Q: What does PBEsol give for trigonal ordered Mg0.5Zn0.5O (P3m1)?
A: The E_form is -2.10 eV per atom.

Task: estimate the SevenNet-l3i5 (machine-learned potential) result for monoclinic MgCdZn2O4 (Pm) (superlattice, 2/2 stacking).
Answer: average volume per atom 13.4 A^3/atom

Task: estimate the rev-vdW-DF2 result for a 2D sheet of Ge2SbBiSe5 (double layer, interlayer rotation 180°, Se over a subsurface Se site) (remark: doubtful).
Answer: electron affinity χ 4.89 eV

Task: estimate the LDA result for B2 CuPd (Pm-3m) (superlattice, 1/1 stacking) (remark: doubtful).
Answer: DOS near E_F (about ±0.4 eV) 0.633 states/eV per atom